DFT results

ωB97X-D3(BJ) run on gaseous TiFCl3⁻, doublet, anion of: trichlorofluorotitanium finished: net Hirshfeld charge on the Ti atom = 0.32 e, net Hirshfeld charge on the F atom = -0.30 e, Hirshfeld atomic charge of each Cl = -0.34 e, Hirshfeld spin density on Ti = 0.89, Hirshfeld spin density on F = 0.01, spin population (Hirshfeld) of each chlorine atom = 0.03
HSE06 (partly with r²SCAN force constants) + T-matrix and Boltzmann transport run on m-HfO2, lanthanum incorporated on the hafnium sublattice, charge -1, no free-carrier scattering, averaged over directions (remark: the same calculation in r2SCAN missed its lab check on dopants that give free carriers; the defect's scattering is probably a little low; the host's anharmonic force constants fit less well than usual) finished: defect density required to reduce the lattice thermal conductivity by 10% at room temperature = 5.2e+19 cm^-3, defect density required to reduce the lattice thermal conductivity by 50% at room temperature = 8.1e+20 cm^-3
rev-vdW-DF2//r²SCAN+rVV10 run on amorphous SiO2 with 4.1 OH/nm², bis(ethylcyclopentadienyl)ruthenium adsorbed on a full inhibitor layer of hexamethyldisilazane (bound by SiMe3(NHSiMe3) + H* → SiC3H9* + SiC3H11N; 2.8 per nm²), 1.45 nm² cell (remark: not checked against measurements; one patch of a glass that a learned potential made; the slab has a lower form) finished: molecular adsorption energy (negative if bound) = -0.48 eV
HSE06 ΔSCF run on amorphous HfO2 on amorphous In3GaZn2O8, Hf atom (bonded to 6 O at 2.02 to 2.25 Å; 0.1 Å into the amorphous In3GaZn2O8 from the interface) in a stack (remark: atoms' shifts narrowly missed their lab check; one small model of the interface; the frozen core made Hf's shifts 21% too large in test molecules; includes this model's interface dipole) finished: Hf 4f binding energy shift relative to the average inside the amorphous HfO2 = 0.47 eV
PBEsol ΔSCF on r²SCAN+rVV10 geometries run on AlN(0001), with OH on three in four of the top Al atoms and H2O on the rest, surface O atom (bonded to 2 H and Al; donating an H bond to Cl, donating an H bond to O; level with the adsorbate-free surface's top heavy atom) beside reacted HfCl4 (split into Cl3Hf (on O) and Cl (with no bond to the surface)), coverage 1.00 per nm² (remark: its lab check passed, but had no case like this; the slab has an unscreened polarization field; the surface is metastable, as it has a lower form; the slab's own field lowers the top's lines by roughly 0.55 eV against the substrate's; other products may be lower) finished: binding energy E_b of the oxygen 1s level with respect to the vacuum level of the surface without adsorbates (calibrated to one measured line) = 537.56 eV
r2SCAN run on Pca2_1 ZrO2:(Al,Ge) with 6.25% Al and 3.12% Ge on the cation sublattice and 1.56% charge-compensating V_O on the O sublattice, stress-free, one quasi-random Zr29Al2GeO63 cell (remark: not checked against measurements; the polar phase is strongly distorted) finished: Hill average of the bulk modulus, K_H = 189 GPa, shear modulus (Voigt–Reuss–Hill average) = 77 GPa
PW6B95-D3(BJ)//ωB97X-D3(BJ) run on intermediate of the gas-phase silylation Pt(acac)2 + SiH4 → Pt(SiH3)(acac) + Hacac, singlet, whose only reacting bonds are the old Pt-O and the new Pt-Si; Hacac: acetylacetone (enol), acac: acetylacetonate (remark: not checked against measurements; a run didn't converge) finished: 298 K enthalpy referenced to the isolated reactants = -22.6 kJ/mol
r2SCAN run on beta-Si3N4 (space group P63/m), iron interstitial, net spin 3 μB at charge -1 and 2 μB at charge -2, in a metastable form at charge -1 (remark: a lower electronic state was found; such values missed their lab check) finished: relaxation energy in charge state -1, from the equilibrium geometry of charge state -2 = 1.40 eV, mean number of phonons emitted (Huang–Rhys factor) on relaxing in charge state -1 from the charge -2 geometry = 36, effective vibrational energy ħΩ of the charge -1 state along the -1/-2 configuration coordinate = 35 meV, relaxation energy in charge state -2, from the equilibrium geometry of charge state -1 = 1.71 eV, mean number of phonons emitted (Huang–Rhys factor) on relaxing in charge state -2 from the charge -1 geometry = 24, effective vibrational energy ħΩ of the charge -2 state along the -1/-2 configuration coordinate = 67 meV
PBEsol ΔSCF on r²SCAN+rVV10 geometries run on Rh(111) (clean surface), Cl atom (in ClMoO2; bonded to Mo) of the adsorbed product of the step MoO2Cl2 → MoO2Cl* + Cl*, coverage 1.01 per nm² (remark: its lab check passed, but had no case like this; the product may have lower forms) finished: BE(Cl 2p3/2) relative to the Fermi edge with single-line experimental calibration = 198.41 eV
HSE06 ΔSCF on r²SCAN+rVV10 geometries run on hydroxylated α-Al2O3(0001), with 15.3 bridging OH per nm², N atom (in C6H18N3Zr; bonded to 2 C and Zr; one of 3 alike) of the adsorbed product of the step O-H* + Zr(NMe2)4 → O-Zr(NMe2)3* + HNMe2, coverage 0.73 per nm² (remark: its lab check passed, but had no case like this; the product may have lower forms) finished: binding energy E_b of the nitrogen 1s level with respect to the vacuum level of the surface without adsorbates (calibrated to one measured line) = 401.38 eV
r²SCAN+rVV10//rev-vdW-DF2 run on CCHOH on Ir(111) (remark: the same calculation in rev-vdW-DF2 missed its lab check) finished: ΔE_f (vs. CH4(g), H2O(g), H2(g)) = 1.99 eV
scalar-relativistic r²SCAN run on free pair of neutral hydrogen and lutetium atoms, lowest electronic state found, head-on collision, by centre-of-mass energy (remark: not checked against measurements) finished: turning-point distance for a collision energy of 1000 eV = 0.2205 Å, turning-point distance for a collision energy of 3000 eV = 0.1266 Å
transition-state theory on r²SCAN+rVV10 run on bare Mo(110) slab, reaction MoCl5 → MoCl5* (between the inhibitors) at a full inhibitor layer of butanal (bound by butanal → C4H7O* + ½ H2; 5.9 per nm²), 1.54 nm² cell, gas at 10 Pa (remark: not checked against measurements; each molecule is taken to wait as the bound ion; from a constrained structure, not a true saddle; the inhibitors move aside, over an unknown barrier; the top may be a constrained point on the way into the layer; with estimated vibrations) finished: log10 k_r (reverse reaction, k_r in s⁻¹) at 400 °C = 1.2
r²SCAN+rVV10 run on wurtzite AlN with Ca on 8.33% of the cation sites and Si on 8.33% of the cation sites, (0001) film at +2% biaxial strain, one quasi-random Al40Ca4Si4N48 cell, lowest unconstrained path found for polarization reversal in 48 formula units (remark: not checked against measurements) finished: polarisation switching barrier = 73.3 meV per formula unit
B3LYP-D4/C-PCM with no outer waters run on [Hf(HPO4)(OH)3(H2O)2]- in aqueous media, distorted octahedral, singlet, ligand bound by 1 phosphoryl O, protonated at phosphoryl O; ligand, in any protonation state: phosphate finished: O–H distance for the bond involving the most positive hydrogen atom = 0.969 Å, zero-point energy (ZPE) = 296.0 kJ/mol, Hf coordination number = 6
r²SCAN+rVV10 run on hydrogenated amorphous SiC with 42 atomic percent hydrogen (simulated as Si40C44H60), reaction Si-H + NH3 → Si-NH2 + H2 of one molecule with one Si-H bond, at one 1.5 Å bond picked for a low transition state, with the attacked Si bonded to 1 H and 3 C, and the leaving H to 1 Si, before the molecule comes (remark: the glass is a bond-switching model) finished: atoms-in-molecules (AIM) charge on the Si undergoing attack = 2.70 e, QTAIM charge of the leaving H atom = -0.67 e
r2SCAN run on amorphous InZnO_x (In/Zn = 1/1), O atom (bonded to 3 In and 1 Zn; 3.65 Å from the defect) at an O vacancy (charge +2; the missing O was bonded to 4 In; nearest metals In at 2.1 Å, In at 2.3 Å, In at 2.6 Å, In at 2.7 Å and Zn at 3.0 Å) (remark: such values missed their lab check; a learned potential made the glass; includes a lasting rearrangement of the glass; the sign means little, as η is near 1) finished: C_Q(¹⁷O) = -2.29 MHz, η (EFG) = 0.99
CCSD(T)//PBE0-D3(BJ) run on the gas-phase reaction SiI(CH3)3 → Si(CH3)3 + I (remark: not checked against measurements) finished: ΔH_298K of reaction = 339.8 kJ/mol
B2GP-PLYP-D3(BJ)//ωB97X-D3(BJ) run on gas-phase dissociation SiH2(iBu) → SiH2 + iBu (remark: not checked against measurements) finished: bond cleavage energy at 0 K = 2.67 eV
LDA on r²SCAN+rVV10 geometries run on 180° domain wall parallel to (31-40) in GaN (wurtzite, P6_3mc), an IDB* with a kink every 3½ cells, whose step moves those kinks (remark: not checked against measurements) finished: domain wall energy density = 388.1 mJ/m², domain-wall migration barrier per unit area = 156.9 mJ/m²
ωB97M-V//ωB97X-D3(BJ) run on gas-phase dissociation Si(nPr)Cl2⁻ → Si(nPr)Cl⁻ + Cl (remark: not checked against measurements) finished: 0 K dissociation energy = 4.78 eV
optB88-vdW//rev-vdW-DF2 run on reaction Al(hfac)(CH3)* → Al(hfac)* + CH3* on Al-terminated θ-CuAl2(001), hfac: hexafluoroacetylacetonate (remark: this method puts whole depositions too far uphill) finished: ΔE_rxn (species adsorbed separately) = 1.05 eV
PBEsol run on polar o-ZrO2 with 6.25% of the cations replaced by Ti, stress-free, one quasi-random Zr30Ti2O64 cell, single domain, axis 1 the long one and 3 along the polarization as counted from fluorite (remark: not checked against measurements) finished: piezoelectric constant e33 = -1.93 C m⁻², piezoelectric constant e31 = -2.52 C m⁻², piezoelectric constant e32 = -2.32 C m⁻², piezoelectric constant e15 = -0.46 C m⁻², piezoelectric constant e24 = 0.73 C m⁻²
PBEsol (partly with r²SCAN force constants) + T-matrix and Boltzmann transport run on zinc-blende InAs (space group F-43m), vacancy on In's site, charge -3, no free-carrier scattering, 1e20 defects/cm³ (remark: the same calculation in r2SCAN missed its lab check on dopants that give free carriers; the defect's scattering is probably a little low; from a small supercell, whose images affect the defect strongly; the host's gap nearly or wholly closes in this functional; a lower structure may have been missed; this charge state may not be the stable one) finished: drop in κ_lat at room temperature = 65 %, thermal resistivity increment ΔW (300 K) = 91 m K/kW